DD-RSH-CAM run on B-Nb2O5, Li_{i} center (remark: a lower state may be missing; this method missed its lab check on levels) finished: zero phonon line (hole capture at charge 0) = 4.49 eV, relaxation energy (hole capture at charge 0) = 0.83 eV, mean phonon energy (hole capture at charge 0) = 93 meV, lower bound on the Huang Rhys factor (hole capture at charge 0) = 8.9, classical barrier to nonradiative capture (hole capture at charge 0) = 4.07 eV, emission peak if radiative (hole capture at charge 0) = 3.67 eV
HSE06 on r2SCAN geometries run on low-density a-InGaZnO4 (ρ = 5.24 g/cm³), O atom (bonded to 2 Ga and 1 Zn; 3.79 Å from the defect) at an O vacancy holding two H (charge +2; as one H on metal and a hydroxyl; the missing O was bonded to 2 In and 2 Zn; nearest metals In at 2.0 Å, In at 2.2 Å, Zn at 2.2 Å, Zn at 2.3 Å and Ga at 3.4 Å) (remark: such values missed their lab check; a learned potential made the glass) finished: quadrupole coupling C_Q of ¹⁷O = 4.88 MHz
r2SCAN+rVV10//rev-vdW-DF2 run on reaction Hf(N(CH3)2)2(NH2)* → Hf(N(CH3)2)2* + NH2* on Hf/N-terminated HfN(100) (remark: this method puts whole depositions too far uphill; the program warned about an electronic state) finished: reaction energy (each species adsorbed separately) = 0.33 eV
TASK on r2SCAN geometries run on C2/m β-Ga2O3 with 2.5% Sn substitution on the Ga sublattice (9.5×10²⁰ dopants/cm³), periodic neutral impurity centers, 6 O in the first coordination shell, pristine r2SCAN lattice vectors, non-SOC calculation (remark: not checked against measurements) finished: number of free electrons per dopant = 1
rev-vdW-DF2//r2SCAN+rVV10 run on 2×1-reconstructed Si(100) with both atoms of each dimer terminated by one H apiece, reaction Si-H* + RuCpEt(CO)2 → Si-RuEt(CO)2* + CpH (RuCpEt(CO)2 = dicarbonyl(cyclopentadienyl)(ethyl)ruthenium), lateral cell area: 1.18 nm² (remark: r2SCAN+rVV10 missed its lab check on barriers) finished: activation barrier (from the adsorbed state) = 1.76 eV, transition-state energy (relative to the separated reactants) = 1.28 eV
B2GP-PLYP-D3(BJ)//ωB97X-D3(BJ) run on gaseous MoBr2(CO), name: dibromo(carbonyl)molybdenum (remark: not checked against measurements) finished: vertical ionization energy = 8.32 eV, adiabatic ionization energy = 7.94 eV, adiabatic electron affinity = 2.54 eV, anion vertical detachment energy = 2.79 eV
PBEsol ΔSCF on r2SCAN+rVV10 geometries run on a-SiO2 (4.1 OH/nm²), N atom (in C4H12N2Sn; bonded to 2 C and Sn; accepting an H bond from O) of the adsorbed product of the step O-H* + O-Sn(NMe2)3* → (O)2Sn(NMe2)2* + HNMe2 (earlier: Sn(NMe2)4 binds at O-H and loses NMe2 as HNMe2), adsorbed at an areal density of 0.69/nm² (remark: its lab check passed, but had no case like this; one small patch, and a learned potential made the glass; the surface is metastable, as it has a lower form; the product may have lower forms) finished: core-level N 1s binding energy (from the vacuum level of the adsorbate-free surface, calibrated to one measured line) = 405.06 eV
RPBE-D3//r2SCAN+rVV10 run on Ga(NMe2)3 adsorbed on bare bixbyite In2O3(111), adsorbed without dissociation, 0.56/nm² (remark: not checked against measurements; the gap nearly closes, so it's sensitive to the cell and method; counts from the monomer, though the vapour can be largely dimers) finished: adsorption energy (negative if bound) = -2.75 eV